Calculated properties

Q: What does DFT-PBEsol give for the (001) facet of ZnLa2Ca [Immm] (18.4 Å film)?
A: The density of states within about 0.2 eV of the Fermi energy is 1.353 states/eV per atom.

Q: What does optPBE-vdW give for NiTi2 [Fd-3m]?
A: The heat of formation is -0.28 eV per atom.
In experiments on it, the formation enthalpy is -20 kcal/mol, or -0.289 eV/atom (298 K).

Q: What does DFT-r2SCAN give for a neutral nickel-site vacancy (V_Ni) (site 2 of 3) in Ni4MnY2P3 [P-4m2] (40-atom cell, from the pure elements)?
A: The defect formation enthalpy ΔH_f is 1.03 eV.

Q: What does HSE06+D3 give for AsSBr [P21/m]?
A: The mean layer spacing is 6.289 Å.

Task: estimate the DFT-HSE06 result for La4CoBiSb [Amm2].
Answer: volume 30.1 A^3/atom

Q: What does DFT-PBEsol give for germanium incorporated on the indium sublattice (Ge_In) in InPt2Ba5 [Fmmm] (1 in 4)?
A: The substitution energy is -0.30 eV.

Q: What does r2SCAN+rVV10 give for nickel(II) pyrovanadate [C2/m]?
A: The CBM effective mass is 1.87 m0.

Q: What does OFR2 give for a neutral platinum-site vacancy (V_Pt) in Al4Pt2Co [R-3m] (28-atom cell, from the pure elements) (remark: doubtful: it includes the strain energy of another functional's geometry)?
A: The defect formation enthalpy ΔH_f is 3.49 eV.

Task: estimate the DFT-PBEsol result for the (100) facet of Ag4NaCl5 [I4/mmm] (3.9 Å film).
Answer: ionization energy 5.94 eV

Task: estimate the PET-MAD-S 1.6 (machine-learned potential) result for arsenic incorporated on the selenium sublattice (As_Se) in ordered ZnS0.75Se0.25 [P63mc] (1 in 6).
Answer: substitution energy 2.03 eV

Task: estimate the DFT-HSE06 result for the (11-20) surface of Sc2SbTe [R-3m] (8.2 Å film).
Answer: density of states within about 0.2 eV of the Fermi energy 0.578 states/eV per atom

Task: estimate the DFT-PBEsol result for a film with its surfaces parallel to the (001) planes of Ga2AuBa (about 14 Å thick (on the ordered crystal's own axes)).
Answer: density of states within about 0.2 eV of the Fermi energy 0.561 states/eV per atom

Task: estimate the M06-SX result for SrCaIn2Al2TeSe7 [P1] (remark: doubtful: it includes the strain energy of another functional's geometry).
Answer: E_mix (ref. SrCaIn2Al2Te8 and SrCaIn2Al2Se8, both P422) 9.207 meV/atom

Q: What does MACE-MPA-0 (machine-learned potential) give for a neutral Hf-on-Mg antisite (site 2 of 2) in Mg3HfZr12 [P4/mmm] (32-atom cell, from the pure elements)?
A: The defect formation enthalpy ΔH_f is 0.11 eV.

Task: estimate the DFT-HSE06 result for Re substituting for Mo (next to 4 S and 2 Te) in a sheet of Mo2S3Te (1 in 12) (remark: doubtful).
Answer: work function Φ 4.98 eV

Task: estimate the DFT-r2SCAN result for AuBaGe [P213].
Answer: a-axis length 6.940 Å

Task: estimate the DFT-HSE06 result for SnIr8P23 [Pm].
Answer: theoretical largest gap near E_F 0.447 eV and theoretical occupied-unoccupied gap 0.000 eV

Task: estimate the DFT-r2SCAN result for Mg2AgGaS4 [I-42m].
Answer: absorption edge at α = 10 μm⁻¹ 3.647 eV, reflectance R at λ = 589 nm 16.54 %, refractive index at a wavelength of 589 nm 2.371, Im(ñ) at 589 nm 0.000, refractive index at a wavelength of 193 nm 2.778 and Im(ñ) at 193 nm 1.260

Task: estimate the DFT-r2SCAN result for BaOs4Sb12 [Im-3].
Answer: a-axis length 9.402 Å
When it is measured, a = 9.34 Å (filled skutterudite).

Q: What does MEAM (force field) give for the (001) facet of Pd5V2 [C2/c] (7.0 Å film)?
A: The surface formation energy is 2.28 J/m².

Q: What does MEAM (force field) give for Pd5Fe [Cmmm] (remark: without LO-TO splitting)?
A: The highest phonon wavenumber at q = 0 (without LO–TO splitting) is 198 cm-1.

Task: estimate the DFT-r2SCAN result for the (010) surface of Ga3NAsSb [Imm2] (3.9 Å film).
Answer: surface formation energy 0.36 J/m²

Q: What does DFT (LDA) give for a neutral copper antisite on the gold site (Cu_Au) (10-fold site) in Cu2Au10Ca [P-1] (26-atom cell)?
A: The density of states within about 0.4 eV of the Fermi energy is 0.278 states/eV per atom.

Task: estimate the DFT-HSE06 result for a neutral antimony antisite on the palladium site (Sb_Pd) (11-fold site) in Pd6BaSb4 [P-6m2] (33-atom cell, from the pure elements) (remark: doubtful: it includes the strain energy of another functional's geometry).
Answer: defect formation enthalpy ΔH_f 1.87 eV